| Crystal | Symmetry | Case | Method | Remark | Result |
|---|---|---|---|---|---|
| Si28B6P4O75 model of BPSG with three B and two P for every 14 Si | - | reaction P=O + H2 → P(H)-OH of one molecule with one P=O bond, at one 1.46 Å bond picked for a low transition state, with the attacked P bonded to O at 1.46, O at 1.55, O at 1.57 and O at 1.57 Å, and the double bond's O to 1 P | r2SCAN on r2SCAN+rVV10 geometries | barely checked against measurements; the glass is a bond-switching model; probably about 0.2 eV too low, to judge by coupled cluster on molecules; the highest of 2 saddles; a higher saddle may lie on the way | ΔE‡ (relative to the separated gas molecule and glass) 1.58 eV; activation energy relative to the molecule's lowest-energy state next to the bond 1.27 eV |
| otherwise bare GaSb(110) | - | reaction H* + H* → H2(g) (recombinative desorption) at two top atoms that face each other across a trough (Ga-H and Sb-H), 1.58 nm² cell | r2SCAN+rVV10 | this method missed its lab check on barriers | E_a 0.65 eV; E_b,rev referenced to the adsorbed products 1.08 eV |
| amorphous Ga-Zn-O with Ga:Zn = 1:5 | - | Zn atom (bonded to 4 O; 3.25 Å from the defect) at an O vacancy holding one H (charge -1; as H on metal; the missing O was bonded to 4 Zn; nearest metals Zn at 1.9 Å, Zn at 2.0 Å, Zn at 2.1 Å, Zn at 2.2 Å and Zn at 3.4 Å) | LAK on r2SCAN geometries | such values missed their lab check; a learned potential made the glass; it may ionize in a larger cell; metals trap two of the electrons, and in HSE06 such forms are almost never as stable as charge +1 | QCC C_Q for Zn-67 16.6 MHz |
| GeO2(110) (rutile, initially clean) + 2.8 HF(ads) per nm² | - | 1.07 nm² cell | r2SCAN+rVV10 | from a provisional projection; sensitive to the slab's thickness | ⟨ICOHP⟩ of intact O–Ge back bonds, before modification, surface O sites taking up 1 added H -7.64 eV; ICOHP_avg,after of retained O–Ge back bonds for surface O coordinated by 1 added H -5.24 eV |
| a-InGaZnO (In:Ga:Zn = 1:1:4) | - | In atom (with a share of the trapped electrons; neighbours O at 2.07, 2.18, 2.41, 2.46 and 2.55 Å; nearest metal In at 2.94 Å; 3.82 Å from the defect) at interstitial H (charge -1; as a hydroxyl; nearest metals Zn at 2.5 Å, Zn at 2.5 Å, Zn at 2.5 Å, Zn at 2.8 Å and Ga at 3.2 Å) | r2SCAN ΔSCF | not checked against measurements; a learned potential made the glass; it may ionize in a larger cell; metals trap two of the electrons, and in HSE06 such forms are almost never as stable as charge +1; without the cell's charged background, about 0.2 eV higher per unit of positive charge | In 3d binding energy relative to the average for indium in the defect-free film -0.66 eV |
| Os | No. 194 | unsupported 3.01-nm-thick nanosheet with (11-20) faces, made, 22 atomic layers, 300 K, current along [0001], by projection on atomic spheres | r²SCAN | magnetic here, unlike the bulk, perhaps spuriously; functionals differ widely on its moments | proportion of conductance from surface states in the ballistic limit (weight within 5 Å of the surface exceeding 75%) 5 % |
| Ru replacing W at the (114)[1-10] STGB in C11b WSi2 | - | one solute atom per 0.82 nm² | RPBE | not checked against measurements | change in Griffith work of interfacial separation per solute atom (Rice-Wang, negative if embrittling), solute at the energetically preferred site on either fracture surface -0.21 eV |
| Co substituting for Ni at the Σ9 (221)[1-10] symmetric tilt grain boundary in CsCl-type NiAl | - | substituting on the most compressed Ni site, one solute atom per 0.74 nm² | r²SCAN | not checked against measurements | energy change on moving the solute from a substitutional site in bulk NiAl to the segregation site 0.33 eV |